First-principles data

the reaction NH2OH + SiH(GeH3)3 → SiH(GeH3)2(ONH2) + GeH4 in aqueous solution (pure water as a continuum only, non-dissociated solutes at 1 mol/L) was studied in r²SCAN-D4/SMD//B3LYP-D4 (remark: checked against only a few measurements), where its ΔG_rxn at 25 °C equals -38.0 kJ/mol. the aqueous reaction H2O + GeH(GeH3)(SiH3)2 → H2 + Ge(OH)(GeH3)(SiH3)2 (undissociated molecules at 1 mol/L in pure water, no explicit solvent) was studied in ωB97M-V/SMD//B3LYP-D4 (remark: checked against only a few measurements), where its ΔG_rxn at 25 °C equals 13.6 kJ/mol and its electronic reaction energy equals 28.0 kJ/mol. Within LC-ωPBE-D3(BJ)/SMD//B3LYP-D4, the reaction H2O + Hf(OH)(OSiH3)3 → SiH3(OH) + Hf(OH)2(OSiH3)2 in aqueous solution (pure water as a continuum only, non-dissociated solutes at 1 mol/L) (remark: checked against only a few measurements) is found to have a ΔG_rxn at 25 °C of 16.1 kJ/mol. Within r²SCAN-D4/SMD//B3LYP-D4, the reaction HF + GeF(OH)(SiH3)2 → GeF2(OH)(SiH3) + SiH4 in aqueous solution (pure water as a continuum only, non-dissociated solutes at 1 mol/L) (remark: checked against only a few measurements; the continuum hydrates HF too weakly) is found to have a ΔG_rxn at 25 °C of -66.9 kJ/mol. Within r²SCAN-D4/SMD//B3LYP-D4, the reaction HCl + Cd(OH)(TeH)(H2O)2 → CdCl(OH)(H2O)2 + TeH2 in aqueous solution (pure water as a continuum only, non-dissociated solutes at 1 mol/L) (remark: checked against only a few measurements) is found to have a ΔG_rxn at 25 °C of -12.5 kJ/mol. Within DLPNO-CCSD(T)/CBS//B3LYP-D4 plus ωB97M-V/SMD solvation, the aqueous reaction SiH2(NH2)2 + H2O2 → SiH(OH)(NH2)2 + H2O (undissociated molecules at 1 mol/L in pure water, no explicit solvent) (remark: checked against only a few measurements) is found to have a ΔG_rxn at 25 °C of -458.1 kJ/mol. Within PBE0-D3(BJ)/SMD//B3LYP-D4, the reaction H2O + Zn(OH)(SeH)(H2O)2 → Zn(OH)2(H2O)2 + SeH2 in aqueous solution (pure water as a continuum only, non-dissociated solutes at 1 mol/L) (remark: checked against only a few measurements) is found to have a ΔG_rxn at 25 °C of 70.3 kJ/mol. Within r²SCAN-D4/SMD//B3LYP-D4, the reaction H2O + Si(SiH3)3(NHSiH3) → SiH3(NH2) + Si(OH)(SiH3)3 in aqueous solution (pure water as a continuum only, non-dissociated solutes at 1 mol/L) (remark: checked against only a few measurements) is found to have a ΔG_rxn at 25 °C of -29.3 kJ/mol. the reaction SiF3(SbH2) + H2O → SiF3(OH) + SbH3 in aqueous solution (pure water as a continuum only, non-dissociated solutes at 1 mol/L) was studied in LC-ωPBE-D3(BJ)/SMD//B3LYP-D4 (remark: checked against only a few measurements), where its ΔG_rxn at 25 °C equals -77.2 kJ/mol. the aqueous reaction SiF3(AsH2) + H2O2 → SiF3(OAsH2) + H2O (undissociated molecules at 1 mol/L in pure water, no explicit solvent) was studied in LC-ωPBE-D3(BJ)/SMD//B3LYP-D4 (remark: checked against only a few measurements), where its ΔG_rxn at 25 °C equals -383.4 kJ/mol. Within DLPNO-CCSD(T)/CBS//B3LYP-D4 plus ωB97M-V/SMD solvation, the reaction S(O)2(OH)(OOH) + SiH3(GeH3) → H2SO4 + SiH3(OGeH3) in aqueous solution (pure water as a continuum only, non-dissociated solutes at 1 mol/L) (remark: checked against only a few measurements) is found to have a ΔG_rxn at 25 °C of -453.9 kJ/mol. Within ωB97M-V/SMD//B3LYP-D4, the aqueous reaction H3PO4 + Sn(OH)3(OSnF2(OH)) → SnF2(OH)(OP(O)(OH)2) + Sn(OH)4 (undissociated molecules at 1 mol/L in pure water, no explicit solvent) (remark: checked against only a few measurements) is found to have a ΔG_rxn at 25 °C of -7.5 kJ/mol and an electronic reaction energy of 8.6 kJ/mol. the reaction H2O2 + Si(OH)2(OSiH3)2 → H2O + Si(OH)(OOH)(OSiH3)2 in aqueous solution (pure water as a continuum only, non-dissociated solutes at 1 mol/L) was studied in r²SCAN-D4/SMD//B3LYP-D4 (remark: checked against only a few measurements), where its ΔG_rxn at 25 °C equals 23.4 kJ/mol. the reaction H2O2 + Ge(OH)(OGeOH) → Ge(OH)(OOH) + Ge(OH)2 in aqueous solution (pure water as a continuum only, non-dissociated solutes at 1 mol/L) was studied in ωB97M-V/C-PCM//B3LYP-D4 (remark: checked against only a few measurements), where its ΔG_rxn at 25 °C equals 9.5 kJ/mol. the aqueous reaction NH2OH + H16Si10 (SMILES [SiH2]1[SiH]2[SiH2][SiH]3[SiH2][SiH]1[SiH2][SiH]([SiH2]2)[SiH2]3) → H17NOSi10 (SMILES NO[Si]12[SiH2][SiH]3[SiH2][SiH]([SiH2][SiH]([SiH2]3)[SiH2]1)[SiH2]2) + H2 (pure water as a continuum only, non-dissociated solutes at 1 mol/L) was studied in PBE0-D3(BJ)/SMD//B3LYP-D4 (remark: checked against only a few measurements), where its ΔG_rxn at 25 °C equals -22.1 kJ/mol. the aqueous reaction H3PO4 + Al(NH2)2(NH3)(NHAl(NH2)2(NH3)) → P(O)(OH)2(OAl(NH2)2(NH3)) + Al(NH2)3(NH3) (undissociated molecules at 1 mol/L in pure water, no explicit solvent) was studied in ωB97M-V/SMD//B3LYP-D4 (remark: checked against only a few measurements), where its ΔG_rxn at 25 °C equals -157.6 kJ/mol and its electronic reaction energy equals -160.7 kJ/mol. Within ωB97M-V/SMD//B3LYP-D4, the reaction H2O2(aq) + Si(OH)3(Si(SiH3)3)(aq) → H2O(aq) + Si(OH)3(OSi(SiH3)3)(aq) (pure water as a continuum only, non-dissociated solutes at 1 mol/L) (remark: checked against only a few measurements) is found to have a ΔG_rxn at 25 °C of -507.3 kJ/mol and an electronic reaction energy of -523.3 kJ/mol. the aqueous reaction H3PO4 + Ti(OH)3(OTiF2(OH)) → TiF2(OH)(OP(O)(OH)2) + Ti(OH)4 (undissociated molecules at 1 mol/L in pure water, no explicit solvent) was studied in LC-ωPBE-D3(BJ)/SMD//B3LYP-D4 (remark: checked against only a few measurements), where its ΔG_rxn at 25 °C equals 9.7 kJ/mol. the reaction HOCl + SiH4 → HCl + SiH3(OH) in aqueous solution (pure water as a continuum only, non-dissociated solutes at 1 mol/L) was studied in DLPNO-CCSD(T)/CBS//B3LYP-D4 plus ωB97M-V/SMD solvation (remark: checked against only a few measurements), where its ΔG_rxn at 25 °C equals -334.4 kJ/mol. Within PBE0-D3(BJ)/SMD//B3LYP-D4, the reaction H2O2(aq) + Si(OH)3(Si(GeH3)2(SiH3))(aq) → H2O(aq) + Si(OH)3(OSi(GeH3)2(SiH3))(aq) (pure water as a continuum only, non-dissociated solutes at 1 mol/L) (remark: checked against only a few measurements) is found to have a ΔG_rxn at 25 °C of -487.4 kJ/mol. Within PBE0-D3(BJ)/SMD//B3LYP-D4, the reaction H3PO4 + Al(OH)2(PH2)(H2O) → P(O)(OH)2(OAl(OH)2(H2O)) + PH3 in aqueous solution (pure water as a continuum only, non-dissociated solutes at 1 mol/L) (remark: checked against only a few measurements) is found to have a ΔG_rxn at 25 °C of -121.5 kJ/mol. Within DLPNO-CCSD(T)/CBS//B3LYP-D4 plus ωB97M-V/SMD solvation, the reaction HCl + GeF3(NH2) → NH3 + GeF3Cl in aqueous solution (pure water as a continuum only, non-dissociated solutes at 1 mol/L) (remark: checked against only a few measurements) is found to have a ΔG_rxn at 25 °C of -9.7 kJ/mol. the reaction HCl + Hf(OH)3(NH2) → NH3 + HfCl(OH)3 in aqueous solution (pure water as a continuum only, non-dissociated solutes at 1 mol/L) was studied in r²SCAN-D4/SMD//B3LYP-D4 (remark: checked against only a few measurements), where its ΔG_rxn at 25 °C equals -116.5 kJ/mol. the aqueous reaction S(O)2(OH)(OOH) + SiH(GeH3)3 → H2SO4 + SiH(GeH3)2(OGeH3) (undissociated molecules at 1 mol/L in pure water, no explicit solvent) was studied in ωB97M-V/C-PCM//B3LYP-D4 (remark: checked against only a few measurements), where its ΔG_rxn at 25 °C equals -426.7 kJ/mol. the aqueous reaction NH2OH + SiF(OH)2(CH2SiH3) → SiH3(CH3) + SiF(OH)2(ONH2) (undissociated molecules at 1 mol/L in pure water, no explicit solvent) was studied in r²SCAN-D4/SMD//B3LYP-D4 (remark: checked against only a few measurements), where its ΔG_rxn at 25 °C equals -80.8 kJ/mol. the reaction CH3C(O)OOH + GeH2F(SiH3) → CH3COOH + GeH2F(OSiH3) in aqueous solution (pure water as a continuum only, non-dissociated solutes at 1 mol/L) was studied in DLPNO-CCSD(T)/CBS//B3LYP-D4 plus ωB97M-V/SMD solvation (remark: checked against only a few measurements), where its ΔG_rxn at 25 °C equals -456.2 kJ/mol. Within ωB97M-V/C-PCM//B3LYP-D4, the aqueous reaction H15FSi10 (SMILES F[SiH]1[SiH]2[SiH2][SiH]3[SiH2][SiH]([SiH2]2)[SiH2][SiH]1[SiH2]3) + NH2OH → H18FNOSi10 (SMILES NO[SiH](F)[SiH]1[SiH2][SiH]2[SiH2][SiH2][SiH2][SiH]([SiH2]2)[SiH2]1) (undissociated molecules at 1 mol/L in pure water, no explicit solvent) (remark: checked against only a few measurements) is found to have a ΔG_rxn at 25 °C of -55.7 kJ/mol. Within ωB97M-V/C-PCM//B3LYP-D4, the aqueous reaction H2O2 + H16Ge10 (SMILES [GeH2]1[GeH]2[GeH2][GeH]3[GeH2][GeH]1[GeH2][GeH]([GeH2]2)[GeH2]3) → H2O + H16Ge10O (SMILES [O]1[GeH2][GeH]2[GeH2][GeH]3[GeH2][GeH]1[GeH2][GeH]([GeH2]2)[GeH2]3) (pure water as a continuum only, non-dissociated solutes at 1 mol/L) (remark: checked against only a few measurements) is found to have a ΔG_rxn at 25 °C of -318.6 kJ/mol. Within r²SCAN-D4/SMD//B3LYP-D4, the aqueous reaction SiF3(SiH2SiH3) + H2O2 → SiF3(OSiH2SiH3) + H2O (undissociated molecules at 1 mol/L in pure water, no explicit solvent) (remark: checked against only a few measurements) is found to have a ΔG_rxn at 25 °C of -517.0 kJ/mol. Within r²SCAN-D4/SMD//B3LYP-D4, the reaction HF + Cd(OH)(TeH)(H2O)2 → CdF(OH)(H2O)2 + TeH2 in aqueous solution (pure water as a continuum only, non-dissociated solutes at 1 mol/L) (remark: checked against only a few measurements; the continuum hydrates HF too weakly) is found to have a ΔG_rxn at 25 °C of 55.6 kJ/mol. the aqueous reaction H2O + H16Ge10O (SMILES [OH][Ge]12[GeH2][GeH]3[GeH2][GeH]([GeH2][GeH]([GeH2]3)[GeH2]1)[GeH2]2) → H18Ge10O2 (SMILES [OH][Ge]1([OH])[GeH2][GeH]2[GeH2][GeH]([GeH3])[GeH2][GeH]([GeH2]2)[GeH2]1) (pure water as a continuum only, non-dissociated solutes at 1 mol/L) was studied in ωB97M-V/SMD//B3LYP-D4 (remark: checked against only a few measurements), where its ΔG_rxn at 25 °C equals 23.5 kJ/mol and its electronic reaction energy equals 3.0 kJ/mol. Within LC-ωPBE-D3(BJ)/SMD//B3LYP-D4, the aqueous-phase reaction [SiF3(SiH2BH3)]⁻ + CH3C(O)OOH → [SiF3(OSiH2BH3)]⁻ + CH3COOH (pure water as a continuum only, non-dissociated solutes at 1 mol/L) (remark: checked against only a few measurements) is found to have a ΔG_rxn at 25 °C of -520.0 kJ/mol.